Simulation summary

* amorphous In-Ga-Zn-O (In:Ga:Zn = 2:3:1), O atom (bonded to 2 Ga and 1 Zn; 3.73 Å from the defect) at interstitial H (charge +1; as a hydroxyl; nearest metals Ga at 2.4 Å, In at 2.5 Å, Ga at 2.5 Å, Ga at 2.8 Å and Ga at 3.0 Å): LAK on r2SCAN geometries (remark: such values missed their lab check; a learned potential made the glass; includes a lasting rearrangement of the glass) ¹⁷O QCC (C_Q) 5.49 MHz
* Al3Pd2(10-10) surface (P-3m1, trigonal), D513 structure, 18.2 Å slab, cut between atomic planes 1.22 Å apart, with Al outermost on one side and Pd and Al on the other, reconstructed in a cell of 5.16 × 8.43 Å, on the side cut with Al outermost, for the Al atom 1.45 Å below the outermost atom: DFT-r2SCAN Bader charge 1.42 e, closest Al-Pd contact 2.527 Å
* α-quartz GeO2 (P3121), Y on Ge's site, charge 0, spin 1/2, about C1 symmetry, nucleus: Ge with 4 O at 1.73 to 1.74 Å, 4.43 Å from the atom with the most spin: DD-PBE0 on HSE06 geometries (remark: a lower, rearranged state exists; the isotropic part lacks core polarization) ⁷³Ge Fermi contact hyperfine interaction 0.71 MHz, ⁷³Ge dipolar hyperfine constant T (A∥ = a_iso + 2T) -0.01 MHz
* amorphous In-Ga-Zn-O (In:Ga:Zn = 3:2:1), mean spectrum of 8 random O atoms, pristine, quenched model 7, 1 eV broadening, energies calibrated against the measured ZnO peak: r2SCAN with a full core hole (remark: such values missed their lab check; a learned potential made the glass) X-ray absorption onset E_onset at the O K edge (0.25 Mb criterion) 531.83 eV, spectral centroid E_c of the oxygen K-edge absorption in the range 528 to 548 eV 538.54 eV, O K-edge XAS peak position (1st of 2 peaks) 533.7 eV, O K-edge absorption peak energy (2nd of 2 peaks) 538.1 eV
* precursor complex in the gas-phase ligand metathesis of ReCl5 with SiH(CH3)3 giving ReHCl4 and SiCl(CH3)3, on the triplet surface: r2SCAN-D4//ωB97X-D3(BJ) (ωB97X-V for some structures) (remark: not checked against measurements; strong spin-orbit coupling is left out) enthalpy relative to the separated reactants at 298 K -49.0 kJ mol⁻¹
* the aqueous cleavage of the Si-O bond of Si(CH3)(OH)2-OSiH3 (a cluster model of a low-k organosilicate) by HF2⁻, 1 further explicit water, etchant at 1 mol/L, associative path: DLPNO-CCSD(T)/CBS//B3LYP-D4 plus ωB97M-V/SMD solvation (remark: this method missed its lab check; the change with temperature is unreliable; with so few waters the barrier may be far off) log10 of the Eyring rate constant per bond (s⁻¹) at 80 °C and 1 M etchant 3.0
* a-InGaZnO4 model prepared by cooling at 270 K/ps, O atom (neighbours Ga at 1.91 Å (which has 4 O), In at 2.17 Å (6 O), In at 2.20 Å (5 O), In at 2.27 Å (6 O)), pristine, quenched model 6, 1 eV broadening, energies calibrated against the measured ZnO peak: LAK with a full core hole on r2SCAN geometries (remark: such values missed their lab check; a learned potential made the glass) X-ray absorption onset E_onset at the O K edge (0.25 Mb criterion) 531.94 eV, spectral centroid E_c of the oxygen K-edge absorption in the range 528 to 548 eV 538.46 eV, O K-edge XAS peak position (1st of 4 peaks) 533.7 eV, O K-edge absorption peak energy (2nd of 4 peaks) 536.7 eV, hν at O K-edge XAS peak 3 of 4 538.7 eV, X-ray absorption peak energy E_p (O K edge, 4th of 4 peaks) 540.9 eV
* gaseous Pt(MeCp)Me2(NH2), name: amidodimethyl(methylcyclopentadienyl)platinum: binary-encounter-Bethe (BEB) theory on Hartree-Fock orbitals with an ωB97M-V threshold (remark: not checked against measurements) total electron impact ionisation cross-section at 8 eV 0.00750 Å², total electron impact ionisation cross-section at 10 eV 0.877 Å², total electron impact ionisation cross-section at 12 eV 1.97 Å², total electron impact ionisation cross-section at 15 eV 4.37 Å², total electron impact ionisation cross-section at 20 eV 10.1 Å², total electron impact ionisation cross-section at 30 eV 18.8 Å²